Formula  Space group  Case  Theory  Result
magnesium germanium diarsenide (MgGeAs₂)  #122  -  r²SCAN  median photon energy of the optical transitions 4.015 eV
lithium orthoarsenate (Li₃AsO₄)  #218  -3% biaxial strain parallel to (001)  LAK  median photon energy of the optical transitions 11.57 eV
molybdenum(IV) telluride (MoTe₂)  #187  at 2 gigapascals  AK13  median photon energy of the optical transitions 3.150 eV
magnesium cadmium telluride MgCdTe₂  #38  -  LAK  median photon energy of the optical transitions 5.045 eV
perovskite F₃KYb  -  -  PBEsol  median photon energy of the optical transitions 15.51 eV; VRH Poisson's ratio 0.286; longitudinal sound velocity vl (polycrystalline) 4.487 km/s; aggregate shear-wave velocity VS 2.457 km/s; Debye temperature from elastic constants 322.7 K
GaVO4  P2/c  on the lattice of GaTaO4  SCAN+rVV10  median photon energy of the optical transitions 4.418 eV
cotunnite hafnium(IV) oxide  #62  -1% strain applied along the [010] axis  PBEsol  median photon energy of the optical transitions 8.795 eV; E_strain 0.987 meV per atom; uniaxial stress (tension positive) -3.022 GPa
bismuth orthogermanate (Bi₄Ge₃O₁₂)  #139  -  rev-vdW-DF2  median photon energy of the optical transitions 6.144 eV
Bi₂O₆Se  #68  -  PBEsol  median photon energy of the optical transitions 6.193 eV
As₂Ba₃S₈  #164  +0.75% biaxial strain parallel to (0001)  PBEsol  median photon energy of the optical transitions 5.628 eV; E_strain 0.632 meV per atom; mean in-plane stress (negative in compression) 0.596 GPa
Föppl-structure dilithium peroxide  -  -1.5% strain applied along the [1-100] axis  r²SCAN  median photon energy of the optical transitions 10.50 eV; E_strain 1.055 meV per atom; uniaxial stress (tension positive) -2.638 GPa
auric chloride (AuCl₃)  #14  -  rev-vdW-DF2  median photon energy of the optical transitions 3.812 eV
magnesium zinc mercury arsenide Mg₄ZnHgAs₄  #156  -4.5% strain applied along the [0001] axis  r²SCAN  median photon energy of the optical transitions 3.594 eV; E_strain 13.24 meV per atom; uniaxial stress (tension positive) -4.482 GPa
barium silver aluminum fluoride BaAgAlF₆  #149  at 6 gigapascals  PBEsol  median photon energy of the optical transitions 13.33 eV
Ag₂AsF₅O  #44  -2% biaxial strain parallel to (001)  r²SCAN  median photon energy of the optical transitions 10.66 eV; E_strain 3.819 meV per atom; mean in-plane stress (negative in compression) -1.544 GPa
yttrium indium copper telluride YInCu₂Te₄  #10  -  mBJ  median photon energy of the optical transitions 3.213 eV
lutetium sesquisulfide (Lu₂S₃)  #166  -  MS2  median photon energy of the optical transitions 6.024 eV
Ga₆InP₄Sb₃  #8  +1.5% axial strain along [010] at fixed cross-section  r²SCAN  median photon energy of the optical transitions 3.741 eV; E_strain 1.941 meV per atom; uniaxial stress (tension positive) 1.815 GPa
SSc₂Se₂  #109  at 2 gigapascals  r²SCAN  median photon energy of the optical transitions 5.132 eV
PbN3I  P21/m  -  HSE06  median photon energy of the optical transitions 5.743 eV
SrO  P63/mmc  +2% biaxial strain in the (11-20) plane  SCAN  median photon energy of the optical transitions 8.749 eV
HP-clinoenstatite magnesium metasilicate  -  -  mBEEF  median photon energy of the optical transitions 13.94 eV
BrHgI  #36  at 1 gigapascals  rev-vdW-DF2  median photon energy of the optical transitions 4.786 eV
AgCu₃Si₂Te₈Zn₂  #5  +0.5% biaxial strain parallel to (010)  r²SCAN  median photon energy of the optical transitions 3.705 eV; E_strain 0.273 meV per atom; mean in-plane stress (negative in compression) 0.346 GPa
TiHf3S6Se2  R-3m  -  r²SCAN  median photon energy of the optical transitions 3.194 eV
orthorhombic CsPbBr3  Pnma  -1.6% uniaxial strain along [010]  r²SCAN  median photon energy of the optical transitions 6.397 eV; E_strain 0.648 meV per atom; uniaxial stress (tension positive) -0.305 GPa
CaSnO3  R-3  +0.75% shear strain between [1-100] and [11-20]  PBEsol  median photon energy of the optical transitions 8.513 eV; E_strain 0.145 meV per atom; shearing stress (τ) 0.442 GPa
BiS₃Sb₂ScTe₃  #6  -  r2SCAN+D3(BJ)  median photon energy of the optical transitions 2.747 eV
La2Si2O7  C2/m  at 10 GPa  PBEsol  median photon energy of the optical transitions 10.25 eV
BNH5Cl  Cmc21  -  HLE17  median photon energy of the optical transitions 12.50 eV
radium platinum chloride RaPtCl₆  #166  +1.5% biaxial strain parallel to (0001)  LDA  median photon energy of the optical transitions 6.019 eV
cesium indium selenide CsInSe  #129  -  PBEsol  median photon energy of the optical transitions 3.144 eV